DFT results

Crystal & Space group & Case & Theory & Remark & Result \\
\hline
CaPdSn2 & Cmcm & - & PBEsol+DMFT & - & largest lasting magnetic moment of any d shell in the paramagnetic regime 0.000 μ_B; highest instantaneous on-site magnetic moment of the d electrons 0.658 μ_B; mass enhancement factor 1.004 \\
Pb$_{2}$S$_{2}$SeSn & Pm, no. 6 & Br$_{\mathrm{S}}$ (site 4 of 4), 1 out of 8 & HSE06 & - & substitution energy E$_{sub}$ 0.37 eV \\
NbS$_{4}$W & Cm, no. 8 & isolated sheet, 2-layer & rev-vdW-DF2 & - & energy of cleavage 0.43 J/m² \\
PtMn & P4/mmm & Ir substituting for Pt, 1 in 16 & HSE12s & doubtful: the run may have ended in a false, metastable or unconverged electronic or spin state & electronic DOS in a window of about ±0.4 eV centered on the Fermi energy 0.283 states/eV per atom; maximum local spin moment 4.414 μ_B \\
Bi5SbS2Te7 & Cm & - & HSE06+D3(BJ) & doubtful: it includes the strain energy of another functional's geometry & E$_{form}$ -0.24 eV atom⁻¹ \\
ScSn$_{2}$Zr$_{3}$ & P-4m2, no. 115 & Si$_{\mathrm{Sn}}$, 1 out of 8 & PBEsol & - & substitution energy E$_{sub}$ -0.45 eV \\
h-gallium telluride & - & Pd$_{\mathrm{Ga}}$, 1 out of 16 & rev-vdW-DF2 & - & electronic DOS in a window of about ±0.4 eV centered on the Fermi energy 0.169 states/eV per atom \\
AsGa$_{6}$N$_{5}$ & Cm, no. 8 & - & r2SCAN & - & a 17.36 Å; unit-cell parameter b 3.301 Å; c 5.410 Å \\